First-principles data

PET-MAD-S 1.6 (machine-learned potential) predicts that a F atom occupying a B lattice site (9-fold site) in niobium boride Nb₃B₄ (C2/m) (1 in 20) has a ΔE_sub of 0.27 eV.
SOGGA gives a Sn atom occupying a Ta lattice site (site 2 of 2) in tantalum tungsten titanium carbide Ta₂W₃TiC₆ (P4mm) (1 in 8) (remark: doubtful: it includes the strain energy of another functional's geometry) a ΔE_sub of 5.44 eV.
r2SCAN+rVV10 predicts that a Sn atom occupying a Pb lattice site (next to 5 S and 1 Se) in Pb₃S₂Se (P4/mmm) (1 in 12) (remark: doubtful: it includes the strain energy of another functional's geometry) has a ΔE_sub of 0.46 eV.
PET-OMat-S (machine-learned potential) gives a Ga atom occupying a Si lattice site in LaKSiSe₄ (P2₁) (1 in 4) a ΔE_sub of 0.58 eV.
PBEsol gives a Bi atom occupying a W lattice site in huanzalaite (magnesium tungstate) (1 in 8) (remark: doubtful: two programs disagree under PBEsol) a ΔE_sub of 7.98 eV.
r2SCAN predicts that a Cu atom occupying a Ru lattice site in La₃Ru intermetallic (Pnma) (1 in 8) has a ΔE_sub of 0.74 eV.
HSE06 predicts that an As atom occupying a P lattice site in rubidium potassium phosphide RbK₂P (Fm-3m) (1 in 8) has a ΔE_sub of -0.56 eV.
r2SCAN+D3(BJ) gives a Zn atom occupying a Cd lattice site (site 3 of 3) in cadmium iodide (CdI₂) (P-3m1) (1 in 12) a ΔE_sub of 0.49 eV.
r2SCAN predicts that a P atom occupying a S lattice site in HgCuAgGeS₄ (I-4) (1 in 16) has a ΔE_sub of 1.12 eV.
TM gives a Sb atom occupying a Te lattice site in Hg₂SeTe (I-42d) (1 in 8) (remark: doubtful: it includes the strain energy of another functional's geometry) a ΔE_sub of 0.95 eV.
LDA predicts that a Sc atom occupying a Ti lattice site in Sn₂TiS₂Se₄ (P-3m1) (1 in 4) (remark: doubtful: it includes the strain energy of another functional's geometry) has a ΔE_sub of -1.03 eV.
optB88-vdW predicts that a Sc atom occupying a W lattice site (next to 2 S and 4 Se) in ReW₃SSe₇ (P1) (1 in 6) (remark: doubtful: it includes the strain energy of another functional's geometry) has a ΔE_sub of -1.28 eV.
r2SCAN predicts that a Ga atom occupying a Zn lattice site (site 1 of 5) in Zn₅CdSSe₅ (P3m1) (1 in 15) has a ΔE_sub of 1.55 eV.
HSE06 gives an Au atom occupying a Hg lattice site in mercury zinc oxide HgZn₃O₄ (Pmn2₁) (1 in 4) (remark: doubtful: it includes the strain energy of another functional's geometry) a ΔE_sub of 2.29 eV.
r2SCAN+rVV10 gives a Ni atom occupying an Au lattice site in L12 Cu₃Au (Pm-3m) (1 in 8) (remark: doubtful) a ΔE_sub of 0.28 eV.
r2SCAN gives a Pd atom occupying a Si lattice site in ditantalum silicide (Ta₂Si) (I4/mcm) (1 in 8) a ΔE_sub of 1.36 eV.